Calculated properties

compound, space group, system, functional, result
Si1 Zr1, Pm3̄m, -, HSE06 hybrid DFT, DOS within ~0.2 eV of EF 0.999 states/eV per atom; mean Fermi velocity ⟨vF⟩ 4.065 10⁵ m/s
Ti2AuNiAl2, P-6m2, -, DFT-LDA, DOS within ~0.2 eV of EF 0.932 states/eV per atom
Ba1 Mg1 O6 W1 Y1, Cm, -, HSE06 hybrid DFT, DOS within ~0.2 eV of EF 0.293 states/eV per atom; G_VRH 71.50 GPa; isotropic Young's modulus in the Voigt–Reuss–Hill (VRH) scheme 184.1 GPa; νH 0.287; polycrystalline longitudinal sound velocity 5.999 km/s; S-wave velocity of the polycrystalline material 3.278 km/s
F2 Li1 Mn3 S4, P3̄m1, uniaxial strain ε = -1% along [112̄0], rVV10, DOS within ~0.2 eV of EF 0.380 states/eV per atom; spin polarization around the Fermi energy 65.22 %; largest local magnetic moment (spin contribution) 3.995 Bohr magnetons; strain energy per atom 0.315 meV/atom; applied uniaxial stress (σ > 0 for tension) -0.713 GPa